First-principles data

1. VW2 (P21/m): r2SCAN average W-site bond length (14 nearest neighbors) 2.886 Å